Simulation summary

compound, functional, relative energy (starting structure = 0) [eV]
"Si: the Si(001) surface with 2 N, 1 O and 1 H added, and 1 Si removed, structure 9ae850", PBEsol, -0.02